According to r²SCAN with spin–orbit coupling, ordered W0.75Mo0.25Te2 [P-6m2] (remark: The undoped crystal's own electrons and holes change the coefficient by 10 μV/K or more up to 10¹⁸ per cm³ at 600 K and up to 10¹⁹ at 900 K, and the second set's often at heavier doping and lower temperature too. Those values hang on the gap, and on giving electrons and holes the same relaxation time. r2SCAN usually makes a gap too narrow) has an undoped Seebeck coefficient at 600 K of 22 uV/K and an undoped Seebeck coefficient at 900 K of -11 uV/K.

According to r²SCAN with spin–orbit coupling, electron transport in GeLaS3 [P21/c] has a max. power factor/τ (T = 300 K) of 7.2 ×10¹⁰ W/(m K² s), a max. power factor/τ (T = 600 K) of 12 ×10¹⁰ W/(m K² s) and a max. power factor/τ (T = 900 K) of 12 ×10¹⁰ W/(m K² s).

According to r²SCAN+U, BaVAs2O8 [P21/c] has a vibrational free energy at 50 K of 73 meV per atom, a vibrational free energy at 100 K of 70 meV per atom, a vibrational free energy at 200 K of 59 meV per atom, a vibrational free energy at 298 K of 41 meV per atom, a vibrational free energy at 600 K of -50 meV per atom and a vibrational free energy at 1000 K of -225 meV per atom.

At the r²SCAN with spin–orbit coupling level, electron transport in CdPSbSn [Cc] (remark: The undoped crystal's own electrons and holes change the coefficient by 10 μV/K or more up to 10¹⁸ per cm³ at 600 K and up to 10¹⁸ at 900 K, and the second set's often at heavier doping and lower temperature too. Those values hang on the gap, and on giving electrons and holes the same relaxation time. r2SCAN usually makes a gap too narrow. HSE06 gives these bands a gap of 0.56 eV) shows a maximum power factor divided by relaxation time at 300 K with a Seebeck coefficient magnitude of at least 100 μV/K of 0.71 ×10¹⁰ W/(m K² s) and a maximum power factor divided by relaxation time at 600 K with a Seebeck coefficient magnitude of at least 100 μV/K of 2.0 ×10¹⁰ W/(m K² s).

At the r2SCAN meta-GGA level, InO3Pr [Pnma] shows an electronic part of the relative permittivity (ε_el) of 4.43, a lattice contribution to the static dielectric constant of 15.8, a refractive index of 2.11, a refractive index anisotropy (Δn) of 0.051, an electronic zero-frequency reflectivity R(0) of 0.127 and an α_e of 8.84 Å³ per formula unit.

At the r²SCAN with spin–orbit coupling level, p-type transport in antiperovskite AlCSm3 (remark: The undoped crystal's own electrons and holes change the coefficient by 10 μV/K or more up to 10²⁰ per cm³ at 300 K, up to 10²¹ at 600 K and up to 10²¹ at 900 K, and the second set's often at heavier doping and lower temperature too. Those values hang on the overlap, and on giving electrons and holes the same relaxation time. r2SCAN can close a real gap) shows a S (600 K, doping 1e+18 cm⁻³) of 16 uV/K, a S (600 K, doping 1e+19 cm⁻³) of 17 uV/K, a S (600 K, doping 1e+20 cm⁻³) of 27 uV/K and a S (600 K, doping 1e+21 cm⁻³) of 82 uV/K.

According to r²SCAN+rVV10, Ga4GeSb2Se [I-42m] (evaluated at temperature T = 300 K) has a lattice thermal conductivity along the a axis of 10 W/m-K, a phonon thermal conductivity along b of 10 W/m-K and a lattice part of the thermal conductivity along c of 9.3 W/m-K.

At the r²SCAN+U level, CrO4RhZn [Imma] (evaluated at temperature T = 600 K) shows an ω at 50% κ_ph accumulation (100 nm grains) of 103 cm⁻¹ and an ω at 90% κ_ph accumulation (100 nm grains) of 253 cm⁻¹.

At the r2SCAN meta-GGA level, Ba6Co2ON6 [R-3] shows a ΔE_f of -0.87 eV/atom.

According to r²SCAN+rVV10, CdNa2S4Sn [I-4] has a ΔE_f of -0.94 eV/atom.

At the r2SCAN meta-GGA level, IKNiO6 [P312] (evaluated at temperature T = 600 K) shows a median phonon group velocity (heat-carrying modes, κ_max direction) of 2.5 km s⁻¹ and a median lifetime of heat-carrying phonons along the direction of highest thermal conductivity of 3.7 ps.

At the HSE06 hybrid DFT level, Ca4LuO(BO3)3 [Cm] shows an electronic part of the relative permittivity (ε_el) of 2.91, a refractive index of 1.71, a refractive index anisotropy (Δn) of 0.039, an electronic zero-frequency reflectivity R(0) of 0.068 and an α_e of 20.4 Å³ per formula unit.

At the r²SCAN+rVV10 level, Cu2MgSnTe4 [P-42m] shows a nearest-neighbour bond length d(Cu–Te) of 2.57 angstrom, a nearest-neighbour bond length d(Mg–Te) of 2.76 angstrom and a nearest-neighbour bond length d(Sn–Te) of 2.81 angstrom.

According to r²SCAN+U and HSE06, BaMn2Si2O7 [C2/c] has a static dielectric constant κ of 10.2.

According to r2SCAN meta-GGA, C4KLaN8Si [P21212] has a NLO coefficient d_powder of 0.94 pm/V, a maximum second-order NLO coefficient d for co-polarized fundamental and SH waves of 1.29 pm/V and a Miller δ of 0.110 pm/V.

At the r2SCAN meta-GGA level, Fe3O3S2Sr2 [Pbam] shows a magnetic moment per atom of 0.00 μ_B/atom.

At the r2SCAN meta-GGA level, OSSrZn [Cmc21] (remark: without LO-TO splitting) shows a highest phonon wavenumber at q = 0 (without LO–TO splitting) of 565 cm⁻¹.

At the r2SCAN meta-GGA level, Ba2F5O8Si2Y3 [Pba2] (evaluated at temperature T = 600 K) shows an ω at 50% κ_ph accumulation (100 nm grains) of 45 cm⁻¹ and an ω at 90% κ_ph accumulation (100 nm grains) of 494 cm⁻¹.

At the r2SCAN meta-GGA level, Ba4Ir3O12Ta [R-3m] shows a theoretical E_g (direct) of 0.75 eV and a theoretical band gap including spin-orbit coupling of 0.44 eV.

According to r²SCAN+U and HSE06, CoO3Si orthopyroxene has a frequency ω of the strongest infrared-active mode of 912 cm⁻¹, a highest infrared intensity among the vibrational modes of 616 km/mol, an IR intensity summed over all modes of 3545 km/mol and a highest longitudinal-optic (LO) polar mode frequency of 1113 cm⁻¹.

According to r2SCAN meta-GGA, SrZnO2 [Pna21] (remark: has imaginary modes) has a most negative phonon frequency of -23 cm⁻¹, a maximum phonon wavenumber of 587 cm⁻¹ and a maximum ω_LO(Γ) of 587 cm⁻¹.

According to r2SCAN meta-GGA, Ge6Ru7Sc4 [Im-3m] has a phonon energy at which the cumulative resistivity at 77 K reaches 50% of its total of 16 meV.

According to r2SCAN meta-GGA, CrB-type BW (evaluated at temperature T = 600 K) (remark: metallic, and in good metals electrons carry most of the heat; by r2SCAN, their part is 56 W/(m K) at 300 K; the lattice part leaves out scattering by electrons, so may be too high) has a lattice thermal conductivity along the a axis of 12 W/m-K, a phonon thermal conductivity along b of 13 W/m-K and a lattice part of the thermal conductivity along c of 14 W/m-K.

According to r2SCAN meta-GGA, GaO4Ta [Cmmm] has a Fröhlich coupling constant α for electrons of 2.23, an electron polaron binding energy of 174 meV, a polaron mass for electrons of 1.1 m0, a Fröhlich coupling constant α for holes of 3.48, a hole polaron binding energy of 276 meV and a hole polaron effective mass of 3.9 m0.

At the r²SCAN+rVV10 level, Mg2Sb3Sr2 [C2/m] (evaluated at temperature T = 600 K) shows a lattice thermal conductivity κ_L of 1.1 W/m-K, a lattice thermal conductivity κ_pure of isotopically pure material of 1.1 W/m-K, a phonon thermal conductivity for a grain size of 100 nm of 0.93 W/m-K, a lattice thermal diffusivity of 0.83 mm²/s, a constant-volume heat capacity of 1.32 MJ/(m³ K) and a heat-capacity-weighted anharmonic linewidth-to-frequency ratio in percent of 3.0.

At the HSE06 with spin–orbit coupling level, electron transport in B10CaLa2O19 [C2] (remark: The electrons are so heavy that they may hop rather than move in bands, which the calculation assumes) shows a S (600 K, doping 1e+18 cm⁻³) of -795 uV/K, a S (600 K, doping 1e+19 cm⁻³) of -597 uV/K, a S (600 K, doping 1e+20 cm⁻³) of -398 uV/K and a S (600 K, doping 1e+21 cm⁻³) of -198 uV/K.

At the r²SCAN with spin–orbit coupling level, electrons in Ba4MgSi2N6 [Fddd] shows a S (300 K, doping 1e+18 cm⁻³) of -545 uV/K, a S (300 K, doping 1e+19 cm⁻³) of -348 uV/K, a S (300 K, doping 1e+20 cm⁻³) of -161 uV/K and a S (300 K, doping 1e+21 cm⁻³) of -37 uV/K.

At the r2SCAN meta-GGA level, CuScSi [Pnma] shows a phonon cutoff energy of 46 meV.

At the HSE06 with spin–orbit coupling level, electrons in Sr3WO6 [C2/m] shows a S (300 K, doping 1e+18 cm⁻³) of -526 uV/K, a S (300 K, doping 1e+19 cm⁻³) of -331 uV/K, a S (300 K, doping 1e+20 cm⁻³) of -160 uV/K and a S (300 K, doping 1e+21 cm⁻³) of -82 uV/K.

According to r2SCAN meta-GGA, BiRuS [P21/c] has a (∂E_g/∂T)_V at 300 K of -0.22 meV/K, a band gap ZPR at fixed lattice parameters of -45 meV and an electron-phonon renormalization of the band gap at 300 K (fixed lattice) of -85 meV.

At the r2SCAN meta-GGA level, CaMgSi [Pnma] shows a vibrational free energy at 50 K of 38 meV per atom, a vibrational free energy at 100 K of 36 meV per atom, a vibrational free energy at 200 K of 22 meV per atom, a vibrational free energy at 298 K of -2 meV per atom, a vibrational free energy at 600 K of -117 meV per atom and a vibrational free energy at 1000 K of -329 meV per atom.

According to r²SCAN+rVV10 and r²SCAN, Ca3SeTe2 [Immm] has a frequency ω of the strongest infrared-active mode of 168 cm⁻¹, a highest infrared intensity among the vibrational modes of 474 km/mol, an IR intensity summed over all modes of 1680 km/mol and a highest longitudinal-optic (LO) polar mode frequency of 242 cm⁻¹.